Computed values

* LaLuO3 (space group P-6m2, hexagonal): DFT-PBEsol lattice constant a 6.062 Å, unit-cell edge length c 3.085 Å, ρ 6.119 g/cc, mean nearest-neighbor separation 2.289 Å
* La2Bi (space group I4/mmm, tetragonal): vdW-DF calculated energy gap 0.0 eV